Calculated properties

crystal	space group	case	theory	remark	substitution energy [eV]
Ge3Si3N8	P-6, no. 174	In_Si center, 1 in every 6 substituted	revPBE+D3(BJ)	doubtful: it includes the strain energy of another functional's geometry	5.70